BaCo4N2 (P-1, triclinic) | r²SCAN | theoretical energy gap: 0.0 eV
NaV2O4 (Pnma) | HSE | theoretical energy gap: 0.0 eV